DFT results

Compound; Space group; Case; Theory; Calculated bandgap [eV]
CaCu2SiSe3Te; No. 38; Cm ordering, 41% unlike pairs; B1WC; 1.89